Calculations on orthorhombic Nb$_4$CAs$_3$ in Pmmm with PBE yield a density of states within about 0.2 eV of the Fermi level of 0.764 states/eV per atom.